First-principles data

When CuHg2Ga (I4/mcm) is calculated with r2SCAN meta-GGA, the average volume per atom is 19.9 A^3/atom.